Computed values

| Formula | Space group | System | Functional | Remark | Net p spin on the atom (in its PAW sphere) [electrons] |
|---|---|---|---|---|---|
| α-quartz SiO2 | P3221 | complex of a boron atom occupying a silicon lattice site and a nitrogen atom occupying an oxygen lattice site (B_Si–N_O), charge -1, spin 1/2, about C1 symmetry, nucleus: O with 2 Si at 1.60 to 1.63 Å, 2.73 Å from the atom with the most spin, the higher in isotropic coupling's size of 2 such | HSE06 | - | 0.022 |
| ferroelectric orthorhombic HfO2 | - | nitrogen atom occupying an oxygen lattice site (N_O), charge +2, spin 1/2, on the O site with 3 Hf at a mean 2.10 Å, about C1 symmetry, nucleus: O with 4 Hf at 2.13 to 2.28 Å, 2.49 Å from the atom with the most spin | HSE06 | the electron may be partly the host's own | 0.011 |